Calculated properties

- KCaSbCl6 in P312: r2SCAN+rVV10 shifted to the HSE06 gap threshold energy for direct absorption of 1 per micrometer 4.37 eV, computed energy difference ΔE (absorption onset minus band gap) 0.00 eV, threshold energy for direct absorption of 10 per micrometer 4.46 eV, optical absorption coefficient for vertical transitions at a wavelength of 589 nm 0.00 per μm, maximum theoretical PV efficiency for a 0.5-micrometer-thick absorber (direct absorption only) 0.0 %
- 2H-YCuO2: r2SCAN shifted to the HSE06 gap threshold energy for direct absorption of 1 per micrometer 4.06 eV, computed energy difference ΔE (absorption onset minus band gap) 0.11 eV, threshold energy for direct absorption of 10 per micrometer 4.10 eV, optical absorption coefficient for vertical transitions at a wavelength of 589 nm 0.00 per μm, maximum theoretical PV efficiency for a 0.5-micrometer-thick absorber (direct absorption only) 0.0 %
- SrPb2Br6 in C2/m: r2SCAN+rVV10 shifted to the HSE06 gap threshold energy for direct absorption of 1 per micrometer 4.11 eV, computed energy difference ΔE (absorption onset minus band gap) 0.19 eV, threshold energy for direct absorption of 10 per micrometer 4.64 eV, optical absorption coefficient for vertical transitions at a wavelength of 589 nm 0.00 per μm, maximum theoretical PV efficiency for a 0.5-micrometer-thick absorber (direct absorption only) 0.0 %
- CaYbBr4 in Cmmm: r2SCAN shifted to the HSE06 gap + SOC threshold energy for direct absorption of 1 per micrometer 2.85 eV, computed energy difference ΔE (absorption onset minus band gap) 0.04 eV, threshold energy for direct absorption of 10 per micrometer 3.43 eV, optical absorption coefficient for vertical transitions at a wavelength of 589 nm 0.00 per μm, maximum theoretical PV efficiency for a 0.5-micrometer-thick absorber (direct absorption only) 6.2 %
- KGe(CO3)(PO4) in P21: r2SCAN shifted to the HSE06 gap threshold energy for direct absorption of 1 per micrometer 6.83 eV, computed energy difference ΔE (absorption onset minus band gap) 0.55 eV, threshold energy for direct absorption of 10 per micrometer 8.03 eV, optical absorption coefficient for vertical transitions at a wavelength of 589 nm 0.00 per μm, maximum theoretical PV efficiency for a 0.5-micrometer-thick absorber (direct absorption only) 0.0 %
- CaSO4·2H2O gypsum: r2SCAN+rVV10 shifted to the HSE06 gap threshold energy for direct absorption of 1 per micrometer 8.28 eV, computed energy difference ΔE (absorption onset minus band gap) 0.71 eV, threshold energy for direct absorption of 10 per micrometer 9.27 eV, optical absorption coefficient for vertical transitions at a wavelength of 589 nm 0.00 per μm, maximum theoretical PV efficiency for a 0.5-micrometer-thick absorber (direct absorption only) 0.0 %
- (NH4)2NbOF5 in C2/c: r2SCAN+rVV10 shifted to the HSE06 gap threshold energy for direct absorption of 1 per micrometer 6.39 eV, computed energy difference ΔE (absorption onset minus band gap) 0.02 eV, threshold energy for direct absorption of 10 per micrometer 7.42 eV, optical absorption coefficient for vertical transitions at a wavelength of 589 nm 0.00 per μm, maximum theoretical PV efficiency for a 0.5-micrometer-thick absorber (direct absorption only) 0.0 %
- Cs2Sb3O(PO4)3 in P-1: r2SCAN shifted to the HSE06 gap threshold energy for direct absorption of 1 per micrometer 5.19 eV, computed energy difference ΔE (absorption onset minus band gap) 0.06 eV, threshold energy for direct absorption of 10 per micrometer 5.39 eV, optical absorption coefficient for vertical transitions at a wavelength of 589 nm 0.00 per μm, maximum theoretical PV efficiency for a 0.5-micrometer-thick absorber (direct absorption only) 0.0 %
- C19H24N4O3 in P1: r2SCAN+rVV10 shifted to the HSE06 gap threshold energy for direct absorption of 1 per micrometer 4.30 eV, computed energy difference ΔE (absorption onset minus band gap) 0.34 eV, threshold energy for direct absorption of 10 per micrometer 4.33 eV, optical absorption coefficient for vertical transitions at a wavelength of 589 nm 0.00 per μm, maximum theoretical PV efficiency for a 0.5-micrometer-thick absorber (direct absorption only) 0.0 %
- Na4Sm3TmS8 in R-3m: r2SCAN shifted to the HSE06 gap (remark: 4f levels left out) threshold energy for direct absorption of 1 per micrometer 3.78 eV, computed energy difference ΔE (absorption onset minus band gap) 0.68 eV, threshold energy for direct absorption of 10 per micrometer 3.89 eV, optical absorption coefficient for vertical transitions at a wavelength of 589 nm 0.00 per μm, maximum theoretical PV efficiency for a 0.5-micrometer-thick absorber (direct absorption only) 0.6 %
- RbLiSeCl6 in P312: r2SCAN+rVV10 shifted to the HSE06 gap threshold energy for direct absorption of 1 per micrometer 3.94 eV, computed energy difference ΔE (absorption onset minus band gap) 0.05 eV, threshold energy for direct absorption of 10 per micrometer 3.94 eV, optical absorption coefficient for vertical transitions at a wavelength of 589 nm 0.00 per μm, maximum theoretical PV efficiency for a 0.5-micrometer-thick absorber (direct absorption only) 0.1 %
- GdTb(PO4)2 in I-4m2: r2SCAN shifted to the HSE06 gap (remark: 4f levels left out) threshold energy for direct absorption of 1 per micrometer 7.88 eV, computed energy difference ΔE (absorption onset minus band gap) 0.14 eV, threshold energy for direct absorption of 10 per micrometer 9.38 eV, optical absorption coefficient for vertical transitions at a wavelength of 589 nm 0.00 per μm, maximum theoretical PV efficiency for a 0.5-micrometer-thick absorber (direct absorption only) 0.0 %
- Ca2OTe in P4/nmm: r2SCAN shifted to the HSE06 gap threshold energy for direct absorption of 1 per micrometer 3.31 eV, computed energy difference ΔE (absorption onset minus band gap) 0.54 eV, threshold energy for direct absorption of 10 per micrometer 3.79 eV, optical absorption coefficient for vertical transitions at a wavelength of 589 nm 0.00 per μm, maximum theoretical PV efficiency for a 0.5-micrometer-thick absorber (direct absorption only) 2.5 %
- rhombohedral CoZrF6 in R-3: r2SCAN+U shifted to the HSE06 gap threshold energy for direct absorption of 1 per micrometer 6.01 eV, computed energy difference ΔE (absorption onset minus band gap) 0.90 eV, threshold energy for direct absorption of 10 per micrometer 6.23 eV, optical absorption coefficient for vertical transitions at a wavelength of 589 nm 0.00 per μm, maximum theoretical PV efficiency for a 0.5-micrometer-thick absorber (direct absorption only) 0.0 %
- LiSrBr3 in C2/c: r2SCAN+rVV10 shifted to the HSE06 gap threshold energy for direct absorption of 1 per micrometer 5.74 eV, computed energy difference ΔE (absorption onset minus band gap) 0.17 eV, threshold energy for direct absorption of 10 per micrometer 6.46 eV, optical absorption coefficient for vertical transitions at a wavelength of 589 nm 0.00 per μm, maximum theoretical PV efficiency for a 0.5-micrometer-thick absorber (direct absorption only) 0.0 %
- RbMgRhCl6 in P312: r2SCAN+rVV10 shifted to the HSE06 gap threshold energy for direct absorption of 1 per micrometer 3.66 eV, computed energy difference ΔE (absorption onset minus band gap) 0.02 eV, threshold energy for direct absorption of 10 per micrometer 3.73 eV, optical absorption coefficient for vertical transitions at a wavelength of 589 nm 0.00 per μm, maximum theoretical PV efficiency for a 0.5-micrometer-thick absorber (direct absorption only) 0.7 %
- Sr2(HF2)(PF6)F2 in P-1: r2SCAN shifted to the HSE06 gap threshold energy for direct absorption of 1 per micrometer 9.11 eV, computed energy difference ΔE (absorption onset minus band gap) 0.16 eV, threshold energy for direct absorption of 10 per micrometer 11.08 eV, optical absorption coefficient for vertical transitions at a wavelength of 589 nm 0.00 per μm, maximum theoretical PV efficiency for a 0.5-micrometer-thick absorber (direct absorption only) 0.0 %
- In2(N2H6)F8·2H2O in P-1: r2SCAN+rVV10 shifted to the HSE06 gap threshold energy for direct absorption of 1 per micrometer 7.44 eV, computed energy difference ΔE (absorption onset minus band gap) 0.24 eV, threshold energy for direct absorption of 10 per micrometer 8.04 eV, optical absorption coefficient for vertical transitions at a wavelength of 589 nm 0.00 per μm, maximum theoretical PV efficiency for a 0.5-micrometer-thick absorber (direct absorption only) 0.0 %
- hexagonal InGaO3 in P63/mmc: r2SCAN shifted to the HSE06 gap threshold energy for direct absorption of 1 per micrometer 3.54 eV, computed energy difference ΔE (absorption onset minus band gap) 0.26 eV, threshold energy for direct absorption of 10 per micrometer 4.55 eV, optical absorption coefficient for vertical transitions at a wavelength of 589 nm 0.00 per μm, maximum theoretical PV efficiency for a 0.5-micrometer-thick absorber (direct absorption only) 0.9 %
- Sillén-type BaBiO2Br: r2SCAN shifted to the HSE06 gap threshold energy for direct absorption of 1 per micrometer 4.68 eV, computed energy difference ΔE (absorption onset minus band gap) 0.45 eV, threshold energy for direct absorption of 10 per micrometer 4.96 eV, optical absorption coefficient for vertical transitions at a wavelength of 589 nm 0.00 per μm, maximum theoretical PV efficiency for a 0.5-micrometer-thick absorber (direct absorption only) 0.0 %
- K3LiHf2S6 in C2/m: r2SCAN shifted to the HSE06 gap threshold energy for direct absorption of 1 per micrometer 3.54 eV, computed energy difference ΔE (absorption onset minus band gap) 0.51 eV, threshold energy for direct absorption of 10 per micrometer 3.60 eV, optical absorption coefficient for vertical transitions at a wavelength of 589 nm 0.00 per μm, maximum theoretical PV efficiency for a 0.5-micrometer-thick absorber (direct absorption only) 1.1 %
- Ba2LuBiO6 in R-3: r2SCAN shifted to the HSE06 gap threshold energy for direct absorption of 1 per micrometer 3.57 eV, computed energy difference ΔE (absorption onset minus band gap) 0.19 eV, threshold energy for direct absorption of 10 per micrometer 4.04 eV, optical absorption coefficient for vertical transitions at a wavelength of 589 nm 0.00 per μm, maximum theoretical PV efficiency for a 0.5-micrometer-thick absorber (direct absorption only) 1.0 %
- La2ZnZrO6 in R-3: r2SCAN shifted to the HSE06 gap threshold energy for direct absorption of 1 per micrometer 5.75 eV, computed energy difference ΔE (absorption onset minus band gap) 0.04 eV, threshold energy for direct absorption of 10 per micrometer 6.07 eV, optical absorption coefficient for vertical transitions at a wavelength of 589 nm 0.00 per μm, maximum theoretical PV efficiency for a 0.5-micrometer-thick absorber (direct absorption only) 0.0 %
- Bi6ZnO7(PO4)2 in C2: r2SCAN shifted to the HSE06 gap threshold energy for direct absorption of 1 per micrometer 4.35 eV, computed energy difference ΔE (absorption onset minus band gap) 0.30 eV, threshold energy for direct absorption of 10 per micrometer 5.04 eV, optical absorption coefficient for vertical transitions at a wavelength of 589 nm 0.00 per μm, maximum theoretical PV efficiency for a 0.5-micrometer-thick absorber (direct absorption only) 0.0 %